Computed values

non-crystalline InGaZnO4, Zn atom (bonded to 4 O; 3.79 Å from the defect) at interstitial H (charge -1; as H on metal; nearest metals Zn at 1.7 Å, Zn at 1.8 Å, In at 2.2 Å, Zn at 2.5 Å and In at 3.2 Å) by r²SCAN (remark: such values missed their lab check; a learned potential made the glass; usually not the lowest form at this charge) -> ⁶⁷Zn quadrupole coupling constant (C_Q) -14.9 MHz, EFG tensor asymmetry 0.33
amorphous multicomponent oxide with In, Ga and Zn cations in a mole ratio of 1:1:2, Zn atom (bonded to 4 O; 3.60 Å from the defect) at an O vacancy holding one H (charge +1; as H on metal; the missing O was bonded to 2 In and 2 Zn; nearest metals In at 1.9 Å, Zn at 2.5 Å, In at 2.6 Å, Zn at 3.0 Å and Zn at 3.4 Å) by LAK on r2SCAN geometries (remark: such values missed their lab check; a learned potential made the glass) -> ⁶⁷Zn quadrupole coupling constant (C_Q) 20.3 MHz
amorphous In-Ga-Zn oxide (In:Ga:Zn = 4:2:3), Zn atom (bonded to 5 O; 3.88 Å from the defect) at interstitial H (charge -1; as H on metal; nearest metals In at 1.7 Å, In at 2.1 Å, Zn at 2.9 Å, Ga at 3.0 Å and In at 3.1 Å) by r²SCAN (remark: such values missed their lab check; a learned potential made the glass; usually not the lowest form at this charge) -> ⁶⁷Zn quadrupole coupling constant (C_Q) -10.1 MHz, EFG tensor asymmetry 0.65
amorphous multicomponent oxide with In, Ga and Zn cations in a mole ratio of 1:3:6, Zn atom (bonded to 3 O; to 4 O without the defect; 2.38 Å from the defect) at an O vacancy (charge +2; the missing O was bonded to 2 Ga and 2 Zn; nearest metals Zn at 2.4 Å, Ga at 2.4 Å, Zn at 2.5 Å, Ga at 3.0 Å and Zn at 3.1 Å) by r²SCAN (remark: such values missed their lab check; a learned potential made the glass) -> ⁶⁷Zn quadrupole coupling constant (C_Q) 61.5 MHz, EFG tensor asymmetry 0.30